According to HSEsol, Ga4AsP2Bi [P-42m] has an energy relative to the composition-weighted average of Ga4As3Bi and Ga4P3Bi in their P-43m forms of 2.771 meV atom⁻¹.